Calculated properties

A sheet of BN was studied in HSE06@PBE, where its calculated E_gap equals 5.62 eV.
Within PBE0@PBE, ordered InSe0.5S0.5 (space group P-6m2) is found to have a calculated E_gap of 1.93 eV.
BiSi2NbO8 (space group I-4m2) (+0.75% axial strain in the [001] direction) was studied in DFT-PBE, where its calculated E_gap equals 1.07 eV.
Within rSCAN, NaLaHf2O6 (space group Fm-3m) is found to have a calculated E_gap of 3.30 eV.
lithium hafnate (space group C2/m) was studied in DFT-PBE, where its calculated E_gap equals 4.69 eV.
Within DFT-PBEsol, LiCu4PAs2 (space group P4/mmm) (pressurized to 4 GPa) is found to have a calculated E_gap of 0.00 eV.
CdMgSSe (space group P3m1) (-0.75% biaxial strain in the (0001) plane) was studied in DFT-PBE, where its calculated E_gap equals 1.66 eV.
Mg5ZnO6 (space group C2/m) (-0.75% biaxial strain parallel to (010)) was studied in revPBE+D3(BJ), where its calculated E_gap equals 3.60 eV.
Au4InAs (space group F-43m) was studied in WC, where its calculated E_gap equals 0.00 eV.
Within r2SCAN+rVV10, BaSc2B2O7 (space group R32) is found to have a calculated E_gap of 4.46 eV.
Within BLYP, BaPd2PAs (space group P4mm) (shear strain of +4.5% between the [001] and [100] directions) is found to have a calculated E_gap of 0.00 eV.
Within DFT-PBE, ordered Sn0.5Si0.5Ge4C (space group Cm) is found to have a calculated E_gap of 0.00 eV.